Simulation summary

Crystal, Space group, Theory, Mean atomic volume [Å³/atom]
Ni5AsTe2, I4/mmm, r2SCAN+rVV10, 16.1
W2SO5, P4mm, r2SCAN, 18.0
Ba3Sr2CaO6, C2, MACE-MPA-0 (machine-learned potential), 19.2
Ba3Pd2Zn4, C2/m, PBEsol, 25.8
CsMgAgS2, Cmme, optB88-vdW, 27.2
HfNbMn2, P4/mmm, PBEsol, 14.5
ordered WS1.5Te0.25Se0.25, Pm, rev-vdW-DF2, 19.3
Cs4SrCaMg2Bi4, I-42m, PBEsol, 41.5